First-principles data

epsilon-TiH2, structure optimized with r2SCAN by PBEsol + Boltzmann transport with a constant mean free path (remark: not checked against measurements) => relative resistivity change in a transverse magnetic field (orbital effect, averaged over three axes, B times mean free path of 100 T nm) 1.3 %, relative resistivity change in a transverse magnetic field (orbital effect, averaged over three axes, B times mean free path of 1000 T nm) 56 %, ordinary (orbital) longitudinal magnetoresistance averaged over three axes at a field–mean-free-path product of 100 T nm 0.68 %, ordinary (orbital) longitudinal magnetoresistance averaged over three axes at a field–mean-free-path product of 1000 T nm 19 %
(11-20) face of alpha-AlF3, reaction AlH2* + F* → Al vacancy + AlH2F(g) at a top Al atom (originally bonded to 5 F), A = 1.39 nm² per surface cell by rev-vdW-DF2//r2SCAN+rVV10 (remark: not checked against measurements) => energy change on desorption of the etch product 3.02 eV
amorphous InGaZnO4 with 6.9 OH per nm², reaction O-W(NtBu)2(NMe2)* + H2O → O-W(NtBu)2(OH)* + HNMe2 (co-reactant's ligand exchange; following O-H* + W(NtBu)2(NMe2)2 → O-W(NtBu)2(NMe2)* + HNMe2; the grafted W is bonded to one O and one OH of the surface), 1.16 nm² cell by transition-state theory on RPBE//r2SCAN+rVV10 (remark: r2SCAN+rVV10 missed its lab check on barriers; a higher saddle may lie on the way; one patch of a glass that a learned potential made) => base-10 logarithm of the per-site rate (s⁻¹, per free site) of barrier crossing from the gas at 1 Torr and 200 °C -10.1, base-10 logarithm of the per-site rate (s⁻¹, per free site) of barrier crossing from the gas at 1 Torr and 300 °C -8.1, base-10 logarithm of the per-site rate (s⁻¹, per free site) of barrier crossing from the gas at 1 Torr and 400 °C -6.7, log10 of the rate constant in s⁻¹ from the adsorbed state at 100 °C -5.2, log10 of the rate constant in s⁻¹ from the adsorbed state at 200 °C -1.5, log10 of the rate constant in s⁻¹ from the adsorbed state at 300 °C 0.9
2-atom Sb cluster on bare NiSi(010), in the setting Pnma, whose b is the shortest axis, best structure found, including reacted configurations by r2SCAN+rVV10 (remark: may include a change of the surface itself; it reacts with the surface, and a lower structure may well be missing; the thin slab distorts; the surface is metastable, as it has a lower form) => shortest Sb-Sb distance in the cluster 2.88 Å, shortest adsorbate–Ni(surface) distance 2.56 Å, Q_Bader of the cluster 0.10 e, total Hirshfeld spin moment of the cluster 0.0 Bohr magnetons, adhesion energy relative to the free cluster frozen in its supported geometry (positive = bound) 5.50 eV
aqueous conversion of [V(H2O)6]³⁺ (octahedral, triplet) to [V(H2O)7]³⁺ (capped octahedral, triplet), balanced with H2O(l) by ωB97M-V/SMD//B3LYP-D4 with no outer waters (remark: not checked against measurements) => ΔG°(25 °C) 31.0 kJ/mol
Hf0.5Zr0.5O2/SiO2/Si(001), O atom (bonded to 1 Si at 1.63 Å, 1 Hf at 2.17 Å and 1 Zr at 2.21 Å; 0.5 Å into the amorphous SiO2 from the SiO2/Hf0.5Zr0.5O2 interface nearest the channel's upper face) in a stack by HSE06 hybrid DFT (remark: one small model of the interface) => net charge on O from ground-state IAO population analysis -0.89 e
SiF2(NCO)⁻ + F dissociation channel of electron attachment to an isolated SiF3(NCO) molecule by CCSD(T)//ωB97X-D3(BJ) (remark: not checked against measurements) => 0 K thermochemical threshold energy 4.46 eV
single gas-phase pair of neutral Sc and Nb atoms, energetically most favorable electronic state identified by scalar-relativistic r2SCAN => E_HOMO at R = 0.25 Å -4.83 eV, E_HOMO at R = 0.3 Å -5.59 eV, E_HOMO at R = 0.35 Å -4.83 eV, E_HOMO at R = 0.4 Å -4.09 eV, E_HOMO at R = 0.45 Å -4.91 eV, E_HOMO at R = 0.5 Å -5.11 eV
gas-phase dissociative ionization e⁻ + AlH2(OSiMe3) → AlH(OSiMe3)⁺ (rearranged) + H + 2 e⁻ by ωB97M-V//ωB97X-D3(BJ) (remark: not checked against measurements) => 0 K thermochemical threshold energy 9.96 eV
Al3Li (Pm-3m), Al-Li divacancy by DFT (PBEsol) (remark: the same calculation in r2SCAN missed its lab check on diffusion in compounds; its lowest form is 2 × Li vacancy plus Li on Al's site) => migration barrier 0.49 eV, activation energy for diffusion (formation + migration), stoichiometric crystal at 300 °C 2.09 eV, diffusion barrier with the lowest metastable state along the pathway as the energy zero 0.42 eV
amorphous SiO2 with 4.1 OH per nm², reaction O-H* + InMe3 → O-InMe2* + CH4 (InMe3 = trimethylindium) at a full inhibitor layer of (dimethylamino)trimethylsilane (bound by SiMe3(NMe2) + H* → SiC3H9* + C2H7N; 2.8 per nm²), 1.45 nm² cell by optB88-vdW//r2SCAN+rVV10 (remark: not checked against measurements; one patch of a glass that a learned potential made; the slab has a lower form) => transition-state energy referenced to the reactants at infinite separation 0.64 eV, transition-state energy relative to the adsorbed state 1.37 eV, change in transition-state energy due to the inhibitor (inhibited − uninhibited, most favorable site on each) 1.31 eV, reaction energy from the separated reactants to the adsorbed products -0.80 eV, ΔE, separated reactants → separated products -1.11 eV
OH/H-terminated Ge(100)-(2×1) (one of each per dimer, all OH on the same side of the dimer row), band of the torsion of CH3 bonded to C (mixed with the skeletal bend at N bonded to two C and Hf; 2 modes per cell) at the reacting site after the step O-H* + Hf(NEtMe)4 → O-Hf(NEtMe)3* + HNEtMe, A_cell = 1.3 nm² by r2SCAN+rVV10 (remark: the product may have lower forms) => position of the band's lowest-lying mode in the harmonic approximation 307 cm^-1, highest harmonic frequency in the band 334 cm^-1